Simulation summary

Crystal  Symmetry  System  experimental value  Functional  Remark  Result
PdYCd  P-62m  -  -  SevenNet-0 (machine-learned potential)  -  c44 18.17 GPa; ν_VRH 0.423; aggregate compressional wave velocity V_P 3.482 km s⁻¹; polycrystalline shear wave velocity 1.272 km s⁻¹; Debye temperature (elastic) 153.2 K
Ag3Pd3Sb2  I-4m2  -  -  MACE-MPA-0 (machine-learned potential)  -  c44 27.56 GPa
Co3Cu3Sb2  P4mm  -  -  PET-OMat-S (machine-learned potential)  -  c44 50.01 GPa
Mo4AlZrN6  P-3m1  -  -  SevenNet-0 (machine-learned potential)  -  c44 81.14 GPa
In3PAs2  P3m1  -  -  GFN1-xTB (tight binding)  -  c44 13.49 GPa; ν_VRH 0.373; theoretical Vickers hardness (H_v, empirical model) 2.411 GPa; aggregate compressional wave velocity V_P 3.865 km s⁻¹; polycrystalline shear wave velocity 1.739 km s⁻¹; Debye temperature (elastic) 193.4 K
C40 WSi2  -  -  WSi2 (I4/mmm): Poisson's ratio 0.14, Debye temperature 715 K  DFT-PBE  -  c44 137.3 GPa; ν_VRH 0.226; aggregate compressional wave velocity V_P 6.539 km s⁻¹; polycrystalline shear wave velocity 3.891 km s⁻¹; Debye temperature (elastic) 537.1 K
PdFe  R-3m  -  -  MACE-MPA-0 (machine-learned potential)  -  c44 54.03 GPa
SnAg2Li  Fm-3m  lattice fixed to that of LiPd2Sn  -  BLYP  -  c44 42.67 GPa; ν_VRH 0.407
AgNaCl2  P3m1  -  -  MACE-MPA-0 (machine-learned potential)  -  c44 3.56 GPa
Ru5W2Ta3  P4/mmm  -  -  MACE-MPA-0 (machine-learned potential)  -  c44 61.35 GPa
HgCdSe2  P-4m2  -  -  DFT-PBE  doubtful  c44 20.68 GPa; ν_VRH 0.357; aggregate compressional wave velocity V_P 3.109 km s⁻¹; polycrystalline shear wave velocity 1.466 km s⁻¹; Debye temperature (elastic) 157.8 K
TaSi5C6  P3m1  -  -  PET-OMat-S (machine-learned potential)  -  c44 87.51 GPa; ν_VRH 0.234; aggregate compressional wave velocity V_P 8.774 km s⁻¹; polycrystalline shear wave velocity 5.173 km s⁻¹; Debye temperature (elastic) 764.6 K
BiSnCuCo  P3m1  -  -  PET-OMat-S (machine-learned potential)  -  c44 45.20 GPa; ν_VRH 0.310; aggregate compressional wave velocity V_P 3.613 km s⁻¹; polycrystalline shear wave velocity 1.896 km s⁻¹; Debye temperature (elastic) 235.8 K
rock-salt VC  Fm-3m  -  Poisson's ratio 0.22 (cubic)  DFT-PBE  -  c44 188.8 GPa; ν_VRH 0.220; aggregate compressional wave velocity V_P 10.11 km s⁻¹; polycrystalline shear wave velocity 6.052 km s⁻¹; Debye temperature (elastic) 957.9 K
GaBa2SbO6  P4/mmm  -  -  SevenNet-l3i5 (machine-learned potential)  -  c44 93.56 GPa; ν_VRH 0.215; aggregate compressional wave velocity V_P 5.870 km s⁻¹; polycrystalline shear wave velocity 3.538 km s⁻¹; Debye temperature (elastic) 484.9 K
Ni2Ir3Cu  P3m1  -  -  PET-OMat-S (machine-learned potential)  -  c44 74.36 GPa; ν_VRH 0.316; aggregate compressional wave velocity V_P 4.879 km s⁻¹; polycrystalline shear wave velocity 2.532 km s⁻¹; Debye temperature (elastic) 357.3 K
Pb2ZnMgSb4  I-4  -  -  MACE-MPA-0 (machine-learned potential)  -  c44 12.64 GPa
rock-salt ZrN  Fm-3m  -  C44 138 GPa (rock salt), Poisson's ratio 0.25, Debye temperature 515 K (calorimetric)  rev-vdW-DF2  -  c44 120.3 GPa; ν_VRH 0.249; aggregate compressional wave velocity V_P 8.038 km s⁻¹; polycrystalline shear wave velocity 4.649 km s⁻¹; Debye temperature (elastic) 668.5 K
FeMnGe2  P6/mmm  -  -  PET-OMat-S (machine-learned potential)  -  c44 74.95 GPa
cinnabar-type HgTe  -  -  HgTe (F-43m): Poisson's ratio 0.35 (290 K, Hill average from single-crystal stiffnesses), longitudinal speed of sound 2.76 km/s (298 K); HgTe (sphalerite, F-43m): Debye temperature 141 K  DFT (LDA)  doubtful: it relaxed to a cell whose proportions differ from the given one's by over 8%  c44 32.48 GPa; ν_VRH -0.392; aggregate compressional wave velocity V_P 1.618 km s⁻¹; polycrystalline shear wave velocity 1.295 km s⁻¹; Debye temperature (elastic) 137.0 K
Cd2AsBr  R3m  -  -  PET-OMat-S+D3(BJ) (machine-learned potential)  doubtful: the cell is unstable against strain in DFT  c44 3.52 GPa; ν_VRH 0.368; aggregate compressional wave velocity V_P 2.780 km s⁻¹; polycrystalline shear wave velocity 1.271 km s⁻¹; Debye temperature (elastic) 135.9 K
SnSi5C6  P3m1  -  -  SevenNet-0 (machine-learned potential)  -  c44 93.94 GPa; ν_VRH 0.266; theoretical Vickers hardness (H_v, empirical model) 15.53 GPa; aggregate compressional wave velocity V_P 8.992 km s⁻¹; polycrystalline shear wave velocity 5.076 km s⁻¹; Debye temperature (elastic) 745.1 K
Sn4Si  R-3m  -  -  DFT-r2SCAN  -  c44 26.70 GPa; ν_VRH 0.257; theoretical Vickers hardness (H_v, empirical model) 4.271 GPa; aggregate compressional wave velocity V_P 4.071 km s⁻¹; polycrystalline shear wave velocity 2.330 km s⁻¹; Debye temperature (elastic) 242.6 K
Fe2Pt3Pd3  P4mm  -  -  PET-OMat-S (machine-learned potential)  -  c44 101.1 GPa; ν_VRH 0.312; aggregate compressional wave velocity V_P 4.351 km s⁻¹; polycrystalline shear wave velocity 2.272 km s⁻¹; Debye temperature (elastic) 308.3 K